Calculated properties

According to HSE06 + spin-orbit coupling, free carriers (electrons) in rhombohedral TeSe2 (space group R-3m, no. 166) has a Seebeck coefficient α for a doping density of 1e+18/cm³ at 300 K of -200 uV/K, a Seebeck coefficient α for a doping density of 1e+19/cm³ at 300 K of -73 uV/K and a Seebeck coefficient α for a doping density of 1e+20/cm³ at 300 K of -33 uV/K.
At the DFT (r2SCAN) level, hexagonal Nb3S4 (space group P63/m, no. 176) shows an averaged Nb self-IFC of 222 N/m and an averaged S self-IFC of 177 N/m.
According to DFT (r2SCAN), trigonal CaSiTeO6 (space group P312, no. 149) (remark: without LO-TO splitting) has an ω_max(Γ) of 755 cm-1.
According to r2SCAN+U, triclinic BiVO(PO4) (space group P-1, no. 2) (at 600 K) has a κL,a of 2.6 W/(m K), a lattice thermal conductivity along [010] of 2.8 W/(m K) and a κL along c of 2.7 W/(m K).
At the r2SCAN + spin-orbit coupling level, free carriers (electrons) in orthorhombic ErAlGe (space group Cmcm, no. 63) (remark: The undoped crystal's own electrons and holes change the coefficient by 10 μV/K or more up to 10²¹ per cm³ at 300 K, up to 10²¹ at 600 K and up to 10²¹ at 900 K, and the second set's often at heavier doping and lower temperature too. Those values, of which some even have their sign reversed, hang on the overlap, and on giving electrons and holes the same relaxation time. r2SCAN can close a real gap) shows a Seebeck coefficient α for a doping density of 1e+18/cm³ at 600 K of 11 uV/K, a Seebeck coefficient α for a doping density of 1e+19/cm³ at 600 K of 11 uV/K, a Seebeck coefficient α for a doping density of 1e+20/cm³ at 600 K of 11 uV/K and a Seebeck coefficient α for a doping density of 1e+21/cm³ at 600 K of 9 uV/K.
According to HSE06 + spin-orbit coupling, orthorhombic YNbPd2Sn2 (space group Pmn21, no. 31) has an undoped thermopower at 300 K with ∇T along a of -518 uV/K, an undoped thermopower at 600 K with ∇T along a of -182 uV/K, an undoped thermopower at 900 K with ∇T along a of -112 uV/K, a thermopower S (undoped, b direction, 300 K) of 437 uV/K, a thermopower S (undoped, b direction, 600 K) of 124 uV/K and a thermopower S (undoped, b direction, 900 K) of 31 uV/K.
At the DFT (r2SCAN) level, monoclinic Cu2ZnIn2S5 (space group Cm, no. 8) shows a centroid of the Cu-projected phonon DOS of 109 cm-1, a centroid of the Zn-projected phonon DOS of 143 cm-1, a centroid of the In-projected phonon DOS of 124 cm-1 and a centroid of the S-projected phonon DOS of 265 cm-1.
At the r2SCAN + spin-orbit coupling level, free carriers (electrons) in orthorhombic SrYAgSe3 (space group Cmcm, no. 63) shows a Seebeck coefficient α for a doping density of 1e+18/cm³ at 300 K of -470 uV/K, a Seebeck coefficient α for a doping density of 1e+19/cm³ at 300 K of -276 uV/K, a Seebeck coefficient α for a doping density of 1e+20/cm³ at 300 K of -111 uV/K and a Seebeck coefficient α for a doping density of 1e+21/cm³ at 300 K of -33 uV/K.